Compound, System, Method, Remark, Result
a-InGaZnO4 obtained at a quenching rate of 270 K ps⁻¹, "O atom (bonded to 2 In and 1 Ga; 3.04 Å from the defect) at interstitial H (charge -1; as a hydroxyl; nearest metals Ga at 2.3 Å, Ga at 2.8 Å, In at 3.3 Å, In at 3.3 Å and In at 3.6 Å)", HSE06 on r2SCAN geometries, "such values missed their lab check; a learned potential made the glass; metals trap two of the electrons, and in HSE06 such forms are almost never as stable as charge +1", ¹⁷O quadrupolar coupling constant C_Q 4.89 MHz
amorphous In-Zn-O with In:Zn = 1:1, "O atom (bonded to 2 In and 1 Zn; to 3 In and 1 Zn without the defect; 3.77 Å from the defect) at interstitial H (charge -1; as H on metal; nearest metals Zn at 1.6 Å, Zn at 1.8 Å, In at 2.6 Å, In at 2.8 Å and Zn at 3.2 Å)", DFT-r2SCAN, such values missed their lab check; a learned potential made the glass; usually not the lowest form at this charge; includes a lasting rearrangement of the glass, ¹⁷O quadrupolar coupling constant C_Q -3.31 MHz; EFG tensor asymmetry 0.89